Crystal; Case; Functional; Remark; Quadrupole coupling C_Q of ⁶⁷Zn [MHz]; Field-gradient asymmetry η
amorphous indium gallium zinc oxide with an atomic ratio of In:Ga:Zn = 1:1:4; Zn atom (bonded to 4 O at 1.88 to 2.08 Å) (the 3rd highest in coupling of 3 such), sample 2, generated by quenching, no defect introduced; DFT-r2SCAN; "such values missed their lab check; a learned potential made the glass"; -23.3; 0.74